Calculated properties

When the PbTi$_{3}$O$_{7}$ (001)/BAs (111)A heterojunction, lattice match 2 is calculated with r2SCAN+rVV10 with HSE06 band edges, the valence band offset (PbTi$_{3}$O$_{7}$ relative to BAs) is -2.05 eV and the conduction band offset (PbTi$_{3}$O$_{7}$ relative to BAs) is -0.513 eV.
When Pca21 Bi2MoO6(100) on Fd-3m Si(100) is calculated with r2SCAN+rVV10 with HSE06 band edges, the valence band offset (Bi$_{2}$MoO$_{6}$ relative to Si) is -2.01 eV and the conduction band offset (Bi$_{2}$MoO$_{6}$ relative to Si) is -0.0840 eV.
We ran r2SCAN+rVV10 with HSE06 band edges on the AgBr (100)/TiO$_{2}$ (100) [P4$_{2}$/mnm] heterojunction and found that its valence band offset (AgBr relative to TiO$_{2}$) is 2.32 eV and its conduction band offset (AgBr relative to TiO$_{2}$) is 0.888 eV.
When Pnma Ca2Si(100) on Fm-3m BaF2(111), fit 2 is calculated with r2SCAN+rVV10 with HSE06 band edges, the valence band offset (Ca$_{2}$Si relative to BaF$_{2}$) is 7.39 eV and the conduction band offset (Ca$_{2}$Si relative to BaF$_{2}$) is -0.767 eV.